Computed values

r2SCAN+rVV10 predicts that Nb on free-standing graphene with a quadruple vacancy formed by removing one C and its three nearest neighbours (adsorbed state, relaxed) (remark: this method missed its lab check) has a distance from the sheet's mid-plane of 0.19 Å.